Calculated properties

Within PBEsol, the (001) facet of C54-TiSi2 (10.6 Å thick film) is found to have a density of states within about 0.2 eV of the Fermi level of 0.563 states/eV per atom.

The (010) facet of PtPd2Ni3Si3 in Amm2, no. 38 (5.3 Å thick film) was studied in PBE, where its density of states within about 0.2 eV of the Fermi level equals 0.352 states/eV per atom.

Within PBEsol, θ-Al2Cu in I4/mcm, no. 140 is found to have a density of states within about 0.2 eV of the Fermi level of 0.344 states/eV per atom.

Fe3CoPdNi in Amm2, no. 38 was studied in PBEsol, where its density of states within about 0.2 eV of the Fermi level equals 0.851 states/eV per atom, its spin polarisation near the Fermi level equals -42.76 % and its largest spin moment on one atom equals 2.687 μB.

The (111) facet of Pd (17.9 Å thick film) was studied in r2SCAN+SOC, where its density of states within about 0.2 eV of the Fermi level equals 2.010 states/eV per atom.

The (001) surface of AgO4I in I41/a (11.7 Å film) was studied in PBEsol (remark: doubtful), where its density of states within about 0.2 eV of the Fermi level equals 0.095 states/eV per atom.

PtCuAl4 in P4/mmm, no. 123 was studied in r2SCAN, where its density of states within about 0.2 eV of the Fermi level equals 0.327 states/eV per atom.

Within PBEsol, hcp Ge in P63/mmc, no. 194 is found to have a density of states within about 0.2 eV of the Fermi level of 0.422 states/eV per atom and a mean Fermi velocity of 14.52 10⁵ m/s.

The (11-20) facet of PTaC2 in R3m, no. 160 (9.1 Å thick film) was studied in r2SCAN+SOC (remark: doubtful: the cells may differ in a second way, such as a distortion that only some of them made, so their differences needn't come from the stated change), where its density of states within about 0.2 eV of the Fermi level equals 0.363 states/eV per atom.

ordered FeSe0.5Te0.5 in P-6m2, no. 187 was studied in BLYP, where its density of states within about 0.2 eV of the Fermi level equals 0.978 states/eV per atom, its spin polarisation near the Fermi level equals -15.89 % and its largest spin moment on one atom equals 1.584 μB.

Within PBE, the (11-20) facet of NiAs-type SnCu in P63/mmc, no. 194 (6.2 Å thick film) is found to have a density of states within about 0.2 eV of the Fermi level of 0.536 states/eV per atom.

FeCoB2 in Pmn21, no. 31 was studied in PBEsol, where its density of states within about 0.2 eV of the Fermi level equals 0.612 states/eV per atom, its spin polarisation near the Fermi level equals -69.44 % and its largest spin moment on one atom equals 1.118 μB.